{"formula": "Cu3Ag", "sg": "Pmma", "xc": "r²SCAN", "elastic modulus c44 [GPa]": 63.4, "elastic modulus c55 [GPa]": 67.3, "elastic modulus c66 [GPa]": 71.6}
{"formula": "La2ZnBi4", "sg": "P-4m2", "xc": "r2SCAN+rVV10", "elastic modulus c11 [GPa]": 103, "elastic modulus c12 [GPa]": 48.7, "elastic modulus c13 [GPa]": 38.6, "elastic modulus c33 [GPa]": 67.3, "elastic modulus c44 [GPa]": 32.4, "elastic modulus c66 [GPa]": 50.3}